First-principles data

Crystal & Symmetry & Case & Functional & Remark & Result \\
\hline
CaPd$_2$Sn & C2/m, no. 12 & - & HISS & - & density of states within about 0.4 eV of the Fermi level 0.382 states/eV per atom \\
TaNbCr$_4$C$_4$N$_2$ & Imm2, no. 44 & - & r2SCAN meta-GGA & - & density of states within about 0.4 eV of the Fermi level 0.326 states/eV per atom; highest zone-centre vibration of the computed cell 688.0 cm⁻¹; energy of mixing from NbCr2C2N and TaCr2C2N in the Amm2 structure 0.480 meV/atom \\
SnHfV$_2$S$_8$ & P2/m, no. 10 & constrained to the SnHfNb$_2$S$_8$ lattice & HSE06+D3(BJ) & doubtful: the cell isn't fully relaxed & density of states within about 0.4 eV of the Fermi level 0.125 states/eV per atom; spin polarisation near the Fermi level 43.06 %; largest spin moment on one atom 1.175 μB \\
Hf$_3$ZrTi$_2$Au$_3$Cu$_3$ & Cmm2, no. 35 & +2.4% [001] uniaxial strain & MGGAC & - & density of states within about 0.4 eV of the Fermi level 0.506 states/eV per atom \\
Hf2VMoGa2 & P-4m2 & - & HISS & - & density of states within about 0.4 eV of the Fermi level 0.534 states/eV per atom; energy of mixing from HfVGa and HfMoGa in the P4/nmm structure -25.99 meV/atom \\
TiTaNbC$_3$ & P$\bar{3}$m1, no. 164 & - & DFT (PBEsol) & - & density of states within about 0.4 eV of the Fermi level 0.316 states/eV per atom; shear modulus (Hill average) 223.5 GPa; Young's modulus (Hill average) 539.9 GPa; elastic constant C11 601.9 GPa; elastic constant C12 145.3 GPa; elastic constant C13 180.3 GPa \\
Ag$_2$SeS & Cm, no. 8 & - & AM05 & - & density of states within about 0.4 eV of the Fermi level 0.362 states/eV per atom; energy of mixing from AgSe and AgS in the C2/m structure 0.707 meV/atom \\
CoNi$_3$Si$_8$ & Pm$\bar{3}$m, no. 221 & -2.25% strain along [110], no Poisson relaxation & DFT-LDA & - & density of states within about 0.4 eV of the Fermi level 0.162 states/eV per atom; energy relative to the unstrained cell 6.300 meV/atom; uniaxial stress, positive in tension -7.270 GPa \\